Calculated properties

InAlP2 (P-4m2), Y on Al's site, with the pure elements as reservoirs
functional: rev-vdW-DF2 with HSE06 band edges
remark: not checked against measurements
formation energy with Fermi level in mid gap: -0.21 eV
most stable charge with Fermi level in mid gap: 0.00 e

YAG (Y<sub>3</sub>Al<sub>5</sub>O<sub>12</sub>) (Ia-3d), Ag-on-Al substitution, Wyckoff 16a site with 6 O neighbours, mean distance 1.92 Å, chemical potentials set to the elemental phases
functional: r²SCAN with HSE06 band edges
remark: not checked against measurements
formation energy with Fermi level in mid gap: 9.35 eV
most stable charge with Fermi level in mid gap: -1 e

CdI2-type HfS<sub>2</sub>, Sr-on-Hf substitution, Δμ<sub>i</sub> = 0 for all elements, relative to the elemental phases
functional: rev-vdW-DF2 with HSE06 band edges
remark: not checked against measurements
formation energy with Fermi level in mid gap: 2.46 eV
most stable charge with Fermi level in mid gap: -2 e

Aurivillius-phase SrBi2Ta2O9 (Cmc21), Ba on Ta's site, with the pure elements as reservoirs
functional: rev-vdW-DF2 with HSE06 band edges
remark: not converged with the cell's size; not checked against measurements
formation energy with Fermi level in mid gap: 6.95 eV
most stable charge with Fermi level in mid gap: -3 e

cubic ordered Ga<sub>0.875</sub>Al<sub>0.125</sub>As (F-43m), Mg-on-Ga substitution, ordered alloy, 24g site with 4-fold As coordination, mean distance 2.46 Å, atoms exchanged with the pure elemental phases
functional: rev-vdW-DF2 with HSE06 band edges
remark: not checked against measurements
formation energy with Fermi level in mid gap: -0.01 eV
most stable charge with Fermi level in mid gap: -1 e

zinc blende CdTe (F-43m), P-on-Cd substitution, Δμ<sub>i</sub> = 0 for all elements, relative to the elemental phases
functional: rev-vdW-DF2 with HSE06 band edges
remark: not checked against measurements
formation energy with Fermi level in mid gap: 2.40 eV
most stable charge with Fermi level in mid gap: 1 e

rhombohedral Bi<sub>3</sub>SbTe<sub>6</sub> (R-3m), I-on-Te substitution, alloy with ordered site occupancy, 3a crystallographic site with 6 adjacent bismuth atoms, 3.26 Å away on average, μ<sub>i</sub> set to the energy per atom of each pure element
functional: rev-vdW-DF2 with HSE06 band edges
remark: not checked against measurements
formation energy with Fermi level in mid gap: -0.10 eV
most stable charge with Fermi level in mid gap: 1 e

cubic ordered AlSb<sub>0.75</sub>As<sub>0.25</sub> (P-43m), O-on-As substitution, ordered compound, μ<sub>i</sub> set to the pure elements
functional: r²SCAN+rVV10 with HSE06 band edges
remark: not checked against measurements
formation energy with Fermi level in mid gap: -1.05 eV
most stable charge with Fermi level in mid gap: 1 e

rhombohedral Bi<sub>2</sub>Se<sub>3</sub>, Re-on-Bi substitution, Δμ<sub>i</sub> = 0 for all elements, relative to the elemental phases
functional: rev-vdW-DF2 with HSE06 band edges
remark: not checked against measurements
formation energy with Fermi level in mid gap: 1.94 eV
most stable charge with Fermi level in mid gap: 1 e

cubic ordered Mg<sub>0.125</sub>Zn<sub>0.875</sub>Se (F-43m), C-on-Zn substitution, ordered alloy, 24g site with 4-fold Se coordination, mean distance 2.46 Å, atoms exchanged with the pure elemental phases
functional: rev-vdW-DF2 with HSE06 band edges
remark: not checked against measurements
formation energy with Fermi level in mid gap: 6.09 eV
most stable charge with Fermi level in mid gap: 0.00 e

cubic ordered In<sub>0.25</sub>Al<sub>0.75</sub>As (P-43m), Ru-on-Al substitution, ordered compound, μ<sub>i</sub> set to the pure elements
functional: r²SCAN with HSE06 band edges
remark: not checked against measurements
formation energy with Fermi level in mid gap: 2.86 eV
most stable charge with Fermi level in mid gap: 0.00 e

rock salt PbSe, F-on-Se substitution, Δμ<sub>i</sub> = 0 for all elements, relative to the elemental phases
functional: HSE06
remark: not checked against measurements
formation energy with Fermi level in mid gap: -1.90 eV
most stable charge with Fermi level in mid gap: 1 e
formation energy with Fermi level at valence band top (charge +1): -2.26 eV